First-principles data

An O atom (bonded to 1 In, 1 Ga and 1 Zn; 3.12 Å from the defect) at an O vacancy (charge 0; the missing O was bonded to 1 In and 3 Zn; nearest metals Zn at 1.6 Å, In at 1.7 Å, Zn at 1.8 Å, Zn at 2.8 Å and Zn at 3.3 Å) in amorphous-phase InGaZnO4 was studied in DFT (r2SCAN) (remark: such values missed their lab check; a learned potential made the glass; includes a lasting rearrangement of the glass), where its ¹⁷O QCC (C_Q) equals 3.40 MHz and its electric field gradient asymmetry parameter equals 0.60.